Computed values

At the SCAN level, orthorhombic Ga3B2As4Sb (Imm2, orthorhombic) shows a calculated band gap of 0.00 eV.
According to PBEsol0, trigonal HfSSe (P3m1, trigonal) (at 8 GPa) has a calculated band gap of 1.19 eV.